Task: estimate the PBEsol result for HfO2: the (−111) surface of monoclinic HfO2 with 2 F and 1 H added, structure a11802.
Answer: E − E_initial -0.47 eV

Task: estimate the PBEsol result for the Si(001) slab with an additional 2 B and 4 H (model 787728).
Answer: E − E_initial -4.34 eV